First-principles data

| formula | space group | case | method | calculated VBM–CBM gap [eV] |
|---|---|---|---|---|
| Ru-Co compound RuCo3 | P-3m1 | (10-10) facet, 4.4 Å film | HSEsol | 0.00 |
| calcium scandium bismuth oxide Ca2ScBiO6 | P21/c | (010) facet, 8.6 Å film | MS1 | 1.65 |
| ScBN2 | P3m1 | - | WC | 1.98 |
| CdTiTeO6(11-20) surface | P312 | 10.3 Å film | PBEsol | 1.86 |
| Sc5PSe4(100) surface | I4/m | 12.8 Å film | HSE03 | 0.00 |
| Ca-Rh-Sn compound CaRhSn2 | - | thin (001)-oriented layer, about 15 Å thick, with Ga for the outermost Sn | PBEsol | 0.00 |
| V-Ir-Pt compound V5Ir4Pt | P4/mmm | (101) facet, 10.7 Å film | vdW-DF3-opt1 | 0.00 |
| Ta-Ir-Co compound Ta4IrCo | P4/mcc | (101) facet, 3.9 Å film | LDA | 0.00 |
| pyrite-type LiO2(001) surface | - | 7.2 Å film | HISS | 0.00 |
| calcium gold bismuth selenide CaAuBiSe3 | P21/m | - | HSE06 | 0.67 |
| Pb5STe4 | C2/m | (010) surface, 6.7 Å film | HSEsol+SOC | 0.18 |
| yttrium indium carbide Y6In2C | Fm-3m | (111) facet, 11.2 Å film | r2SCAN+D3(BJ)-ATM+SOC | 0.00 |
| Mg-Sc-Pd compound Mg2Sc3Pd4 | P-3m1 | - | HSE06 | 0.00 |
| Bi2Sb2S3Te3 | Pm | 2D form, 1 layer | LDA | 0.65 |
| CaPtGeSi2 | I4mm | - | r2SCAN+SOC | 0.00 |
| KNaPdAs2 | Cmcm | - | HSE06 | 1.36 |
| K3RbAl4As4O2 | P1 | - | CAM-B3LYP | 5.28 |
| tungsten molybdenum germanide WMoGe4 | P4/mmm | (110) facet, 7.0 Å film | r2SCAN+SOC | 0.00 |
| Ag-Cu compound Ag3Cu2 | R-3m | (10-11) facet, 12.0 Å film | vdW-DF3-opt1 | 0.00 |
| strontium scandium oxide Sr2Sc2O5 | C2/m | (010) facet, 4.1 Å film | HISS | 4.60 |
| YBiMo2N6 | C2/c | - | DSH | 2.34 |
| Ag2HgGeTe2S2 | C2 | - | evGW@r2SCAN | 1.01 |
| Co-Cu-Al compound CoCu2Al3 | P3m1 | (11-20) facet, 5.4 Å film | HSE06 | 0.00 |
| Eu-Cd-Sn compound EuCdSn | P63mc | (10-10) facet, 4.2 Å film | HSE06 | 0.00 |